crystal; space group; system; theory; result
Co₂Ag₃Al₂; C2/m, monoclinic; -0.8% biaxial strain in the (001) plane; MACE-MPA-0 (machine-learned potential); "energy relative to the unstrained cell 0.482 meV/atom; mean in-plane stress, positive in tension -0.641 GPa"
rock-salt magnesium telluride; -; +1% uniaxial strain along [001]; PBEsol; "median energy of the optical transitions 4.182 eV; energy relative to the unstrained cell 0.686 meV/atom; uniaxial stress, positive in tension 0.853 GPa"
Rh₅Ni₂; I4/mmm, tetragonal; -; PBEsol; "density of states within about 0.2 eV of the Fermi level 1.567 states/eV per atom; spin polarisation near the Fermi level -10.76 %; largest spin moment on one atom 0.325 μB"
Nb₂SiSe₂; R3̄m, rhombohedral; -; r2SCAN+D3(BJ); formation energy -0.68 eV/atom